Formula & Symmetry & Case & Method & ¹⁷O quadrupole coupling constant [MHz] & N↑ − N↓ in the atom's Voronoi cell [electrons] \\
\hline
monoclinic hafnium oxide & P2$_{1}$/c & nearest-neighbor Nb$_{Hf}$–O$_{i}$ pair, charge -2, spin 1/2, about C1 symmetry, nucleus: O with 2 Hf at 2.07 to 2.16 Å, 1 Nb at 2.08 Å and 2 O at 2.31 to 2.37 Å, part of the defect, 2.08 Å from the atom with the most spin & r²SCAN on HSE06 geometries & 2.09 & 0.031 \\